Computed values

PET-OMAD-S (machine-learned potential) gives rhombohedral Al2NP in R3m, no. 160 a min. optical phonon freq. at Γ (imag. as negative) of 165.0 cm^-1.
SevenNet-0+D3(BJ) (machine-learned potential) predicts that rhombohedral Zn5SSe2Te2 in R3m, no. 160 has a min. optical phonon freq. at Γ (imag. as negative) of 30.18 cm^-1.
SevenNet-0 (machine-learned potential) predicts that orthorhombic W2MoSi6 (tungsten molybdenum silicide) in Fmmm, no. 69 has a min. optical phonon freq. at Γ (imag. as negative) of 78.82 cm^-1.
MEAM (force field) gives orthorhombic MnFe2Ni3 intermetallic in Pmmm, no. 47 a min. optical phonon freq. at Γ (imag. as negative) of 50.27 cm^-1.
MACE-MPA-0 (machine-learned potential) predicts that hexagonal HfZr2NbN4 (hafnium zirconium niobium nitride) in P-6m2, no. 187 has a min. optical phonon freq. at Γ (imag. as negative) of 103.2 cm^-1.
PBEsol+U+D3 predicts that AgCu3O2 in R-3m has a min. optical phonon freq. at Γ (imag. as negative) of 69.69 cm^-1.
PBE+D3(BJ) predicts that rhombohedral In2SeS in R3m, no. 160 has a min. optical phonon freq. at Γ (imag. as negative) of 41.99 cm^-1.
PET-OMAD-S (machine-learned potential) predicts that trigonal InGaBi2 intermetallic in P3m1, no. 156 has a min. optical phonon freq. at Γ (imag. as negative) of 21.86 cm^-1.
MACE-MPA-0 (machine-learned potential) gives tetragonal VFe2Co intermetallic in P4/mmm, no. 123 a min. optical phonon freq. at Γ (imag. as negative) of 164.2 cm^-1.
PBE+D3(BJ) gives hexagonal InGaSe2 (indium gallium selenide) in P63mc, no. 186 a min. optical phonon freq. at Γ (imag. as negative) of 18.91 cm^-1.
PET-OMat-S+D3(BJ) (machine-learned potential) predicts that monoclinic MoWS3Te in Pm, no. 6 has a min. optical phonon freq. at Γ (imag. as negative) of 121.5 cm^-1.
SevenNet-l3i5 (machine-learned potential) gives WGeSi in I4mm a min. optical phonon freq. at Γ (imag. as negative) of 157.1 cm^-1.
PET-OMAD-S (machine-learned potential) gives monoclinic AuInSn intermetallic in C2/m, no. 12 a min. optical phonon freq. at Γ (imag. as negative) of 30.82 cm^-1.
PET-OMAD-S (machine-learned potential) gives monoclinic AgCu2Sn2 intermetallic in C2/m, no. 12 a min. optical phonon freq. at Γ (imag. as negative) of 31.45 cm^-1.
GGA-PBE predicts that trigonal TiNbC (titanium niobium carbide) in P3m1, no. 156 has a min. optical phonon freq. at Γ (imag. as negative) of 178.2 cm^-1.
GGA-PBE predicts that hexagonal TiSiC2 in P63mc, no. 186 has a min. optical phonon freq. at Γ (imag. as negative) of 81.30 cm^-1.
GGA-PBE predicts that Sc2TiSiO7 in Cm has a min. optical phonon freq. at Γ (imag. as negative) of 143.3 cm^-1, an average ε∞ of 4.103 and a direction-averaged n(0) of 2.026.
MACE-MPA-0 (machine-learned potential) gives rhombohedral Al4PAs2Sb in R3m, no. 160 a min. optical phonon freq. at Γ (imag. as negative) of 52.43 cm^-1.
GGA-PBEsol predicts that hexagonal LaY intermetallic in P-6m2, no. 187 has a min. optical phonon freq. at Γ (imag. as negative) of 54.08 cm^-1.
GGA-PBE predicts that FeNiSi2 in P21 has a min. optical phonon freq. at Γ (imag. as negative) of 164.3 cm^-1.
GGA-PBEsol gives rhombohedral PtCuAl4 intermetallic in R-3m, no. 166 a min. optical phonon freq. at Γ (imag. as negative) of 93.36 cm^-1.
MACE-MPA-0 (machine-learned potential) gives monoclinic Ni3In2Sb2 (nickel indium antimonide) in Cm, no. 8 a min. optical phonon freq. at Γ (imag. as negative) of 82.94 cm^-1.
GGA-PBEsol predicts that monoclinic BiSbSTe2 in Pm, no. 6 has a min. optical phonon freq. at Γ (imag. as negative) of 36.62 cm^-1.
r²SCAN gives Be3ZnS2Te2 in R3m a min. optical phonon freq. at Γ (imag. as negative) of 58.63 cm^-1.
PET-OMAD-S (machine-learned potential) predicts that monoclinic SnZnPAs in Cc, no. 9 has a min. optical phonon freq. at Γ (imag. as negative) of 65.55 cm^-1.
PET-OMat-S (machine-learned potential) gives HfTiGe2Si2 in C2 a min. optical phonon freq. at Γ (imag. as negative) of 114.9 cm^-1.
MACE-MPA-0 (machine-learned potential) predicts that orthorhombic NbW2Mo2 intermetallic in Fmmm, no. 69 has a min. optical phonon freq. at Γ (imag. as negative) of 80.84 cm^-1.
EAM (force field) gives tetragonal TaNiAl2 intermetallic in I-4m2, no. 119 (remark: doubtful: it relaxed to a cell whose proportions differ from the given one's by over 8%) a min. optical phonon freq. at Γ (imag. as negative) of 126.6 cm^-1.
PET-OMat-S (machine-learned potential) predicts that Pb6SeS5 in C2/m has a min. optical phonon freq. at Γ (imag. as negative) of 24.85 cm^-1.
EAM (force field) gives hexagonal Zr4AlPb intermetallic in P-6m2, no. 187 a min. optical phonon freq. at Γ (imag. as negative) of -67.85 cm^-1.
PET-MAD-S 1.6+D3(BJ) (machine-learned potential) gives monoclinic In3TeSeS in Cm, no. 8 a min. optical phonon freq. at Γ (imag. as negative) of 34.71 cm^-1.
MACE-MPA-0 (machine-learned potential) gives TaGaAs in C2 a min. optical phonon freq. at Γ (imag. as negative) of 83.30 cm^-1.